Simulation summary

When the reaction Rh(C2H4)2Cp(g) + 1/2 H2(g) → Rh(s) + CpH(g) + 2 C2H4(g) is calculated with optB88-vdW//rev-vdW-DF2 (remark: this method missed its lab check, putting depositions too far uphill), the reaction energy without zero-point or thermal corrections is 0.24 eV, the ΔrG at 200 °C, pi = 1 bar for every gas is -0.98 eV, the ΔrG at 300 °C, pi = 1 bar for every gas is -1.23 eV and the ΔrG at 400 °C, pi = 1 bar for every gas is -1.47 eV.
When In solute atom at an Zr lattice site near the I2 SF on (0001) of Zr (zirconium) (space group P6_3/mmc, no. 194) is calculated with PBEsol on r2SCAN geometries (remark: not checked against measurements), the segregation energy at the site closest to the fault plane (negative = bound) is -0.168 eV.
We ran PBE0-D3(BJ) on the gas-phase reaction Nb(CH3)3Cl2 → Nb(CH2)(CH3)Cl2 + CH4 (remark: not checked against measurements) and found that its molar reaction enthalpy at 298 K is 40.8 kJ/mol and its reaction entropy at 298 K and 1 bar is 156 J/(mol K).
When CaPdIn4 (space group Cmcm, no. 63) (r2SCAN-optimized geometry with lattice parameters a < c < b) is calculated with r2SCAN, the ρλ along the a axis at constant λ is 13.2 ×10⁻¹⁶ Ω m², the ρλ along the b axis at constant λ is 20.6 ×10⁻¹⁶ Ω m², the (ρ₀λ)_c, constant mean free path is 17.0 ×10⁻¹⁶ Ω m² and the resistivity times electron mean free path (same λ for all states, from the directional mean of the conductivity) is 16.4 ×10⁻¹⁶ Ω m².